Simulation summary

Task: estimate the RPBE//rev-vdW-DF2 result for the reaction MoF6(g) + 7 SiH2I2(g) → MoSi2(s) + 3/2 SiF4(g) + 7/2 SiI4(g) + 7 H2(g) (remark: this method missed its lab check, putting depositions too far uphill).
Answer: electronic energy of reaction -6.75 eV, ΔG at 200 °C with each gas at 1 bar -8.24 eV, ΔG at 300 °C with each gas at 1 bar -8.51 eV and ΔG at 400 °C with each gas at 1 bar -8.79 eV

Task: estimate the HSEsol result for Ti substituting for Hf in monoclinic HfO$_{2}$ (in its lowest form at each charge) (remark: not checked against measurements).
Answer: (−1/0) level relative to the valence band maximum 3.88 eV, pressure dependence of the (0/-1) level above E$_{V}$, d(E$_{T}$ − E$_{V}$)/dP 32 meV/GPa and pressure coefficient of the depth of the (0/-1) charge transition level below the conduction band edge -21 meV/GPa

Q: What does rev-vdW-DF2 give for Ti(CH3NCH2)(N(CH3)2)2Cp adsorbed on Al-terminated γ-TiAl(110)?
A: The adsorbate net charge from Bader charge analysis is -1.18 e, the ΔΦ upon adsorption (1 adsorbate per 1.83 nm²) is -0.91 eV and the top harmonic vibrational frequency of the adsorbed species is 3169 1/cm.

Task: estimate the transition-state theory with Eckart tunneling on ωB97M-V//ωB97X-D3(BJ) result for the gas-phase reaction HN(CH3)2 + SiCl(OSiH3)3 → HCl + Si(OSiH3)3(N(CH3)2) (second reactant: a molecular model of a chloride; surface modeled: silica) (remark: not checked against measurements; overstated, as the saddle lies below the reactants).
Answer: log₁₀[k$_{∞}$(100 °C)/(cm³ molec⁻¹ s⁻¹)] -18.3, log₁₀[k$_{∞}$(200 °C)/(cm³ molec⁻¹ s⁻¹)] -18.0, log₁₀[k$_{∞}$(300 °C)/(cm³ molec⁻¹ s⁻¹)] -17.7 and log₁₀[k$_{∞}$(400 °C)/(cm³ molec⁻¹ s⁻¹)] -17.5

Task: estimate the r²SCAN-D4//ωB97X-D3(BJ) result for the gas-phase protolysis CoCp(CO)2 + HCOOH → Co(HCOO)(CO)2 + CpH (remark: the same calculation in ωB97M-V missed its lab check on transition metals' reaction enthalpies).
Answer: ΔH of reaction at 298 K 106.8 kJ mol⁻¹

Q: What does r²SCAN + T-matrix and Boltzmann transport give for B substituting for In in cubic In$_{2}$O$_{3}$ (C2-symmetric In site, neutral, B relaxed off the site, like an interstitial beside a vacancy) (remark: this method missed its lab check)?
A: The lattice heat conductivity for 1 × 10¹⁷ defects per cubic centimetre at 300 K is 13.4 W/m-K, the lattice thermal conductivity κ$_{L}$ (300 K, 1e18 defects/cm³) is 13.3 W/m-K, the lattice heat conductivity for 1 × 10¹⁹ defects per cubic centimeter at 300 K is 12.6 W/m-K and the phononic thermal conductivity at 300 K with 1 × 10²⁰ defects per cubic centimeter is 9.14 W/m-K.

Task: estimate the RPBE//r²SCAN+rVV10 result for the reaction Cu(acac)2 → Cu(acac)* + acac* (dissociative adsorption) on clean Ir(111) (1.02 nm² cell) (remark: not checked against measurements).
Answer: ΔE$_{rxn}$ from the separated reactants to the product -0.12 eV

Task: estimate the PBEsol result for Rb$_{3}$Cu$_{8}$S$_{6}$ (C2/m, monoclinic) (r2SCAN structure, axes b < c < a).
Answer: constant-mean-free-path ρλ (harmonic mean over the three principal axes) 50.7 ×10⁻¹⁶ Ω m²

Task: estimate the PBEsol (partly with r²SCAN force constants) + T-matrix and Boltzmann transport result for Hf substituting for Si in 4H-SiC (4H polytype, quasi-cubic (k) Si site, neutral, 1e20 defects/cm³) (remark: the same calculation in r2SCAN missed its lab check; from a small supercell, whose images affect the defect strongly).
Answer: κ$_{lat}$ perpendicular to c at 300 K 133 W/m-K and lattice thermal conductivity along the c axis at 300 K 116 W/m-K

Task: estimate the HSE06 + one-dimensional multiphonon theory result for a C interstitial in corundum (Al$_{2}$O$_{3}$) (net spin 1 μB at charge +1 and 0 μB at charge 0, in a metastable form at charge 0) (remark: one charge is never the lowest (negative U); one vibration describes it poorly; other routes probably dominate; depends on where the coupling is taken; such values missed their lab check badly, and real capture can be far faster).
Answer: direct multiphonon electron capture cross-section at 300 K, charge state +1 3.7e-15 cm², direct multiphonon electron capture cross-section at 150 K, charge state +1 6.8e-15 cm², direct multiphonon electron capture cross-section at 450 K, charge state +1 3.2e-15 cm², C$_{n}$ (300 K, direct multiphonon capture, defect charge q = +1 before capture) 7.1e-08 cm³/s and apparent activation energy for thermally activated electron capture, from σ$_{n}$(T) near 300 K, capture at charge +1 -0.02 eV

Task: estimate the ωB97M-V//r²SCAN+rVV10 with a CCSD(T) cluster correction result for the reaction N-SiH2(NHtBu)* + NH3 → N-SiH2(NH2)* + tBuNH2 (co-reactant's ligand exchange; following N-H* + SiH2(NHtBu)2 → N-SiH2(NHtBu)* + tBuNH2; the grafted Si is bonded to one NH of the surface) on β-Si$_{3}$N$_{4}$(0001) surface with 6.0 NH$_{2}$/nm² and 6.0 NH/nm² (1.50 nm² cell) (remark: r2SCAN+rVV10 missed its lab check on barriers).
Answer: barrier height referenced to the adsorbed state 1.59 eV, saddle-point energy relative to the separated reactants 1.23 eV, reverse barrier from the adsorbed products 1.66 eV and overall reaction barrier, maximum energy rise from any state to a subsequent state, including product desorption 1.59 eV

Q: What does r2SCAN give for an In atom (with a share of the trapped electrons; neighbours O at 2.14, 2.25, 2.26, 2.29 and 2.46 Å; nearest metal Zn at 2.69 Å; 1.94 Å from the defect) at an O vacancy (charge 0; the missing O was bonded to 1 In and 3 Zn; nearest metals Zn at 1.6 Å, Zn at 1.8 Å, In at 1.9 Å, Zn at 2.5 Å and Ga at 3.3 Å) in a-InGaZnO$_{4}$ (remark: a learned potential made the glass)?
A: The increase in s-electron count within the atomic sphere relative to the same atom without the defect is 0.09.